DFT results

Mg₂IrGa (space group F4̄3m, no. 216) was studied in r2SCAN+rVV10, where its modulus of rigidity equals 32 GPa and its Young's modulus equals 88 GPa.

Within hybrid DFT (HSE06), Ba₃Sr₂Sn₄O₁₃ (space group Cmcm, no. 63) is found to have a theoretical Eg of 3.43 eV.

magnesium hydroxide fluoride (space group Pnma, no. 62) was studied in DFT (r2SCAN), where its modulus of rigidity equals 50 GPa and its Young's modulus equals 122 GPa.

Within DFT (r2SCAN), RhPb₂(321) surface (space group I4/mcm, no. 140) is found to have a surface energy per unit area of 0.62 J m-2.